DFT results

formula, symmetry, method, remark, direct absorption edge (α = 1 μm⁻¹) [eV], calculated absorption threshold measured from the band-gap energy [eV], direct absorption edge (α = 10 μm⁻¹) [eV], α_dir(589 nm) [per μm], ideal solar cell efficiency for a 0.5 μm thick absorber with direct absorption only [%]
PmAlH6, R-3m, r²SCAN shifted to the HSE06 gap, 4f levels left out, 3.77, 0.74, 4.00, 0.00, 0.3
C9H10O4, "P21, monoclinic", r²SCAN+rVV10 shifted to the HSE06 gap, -, 4.76, 0.00, 4.78, 0.00, 0.0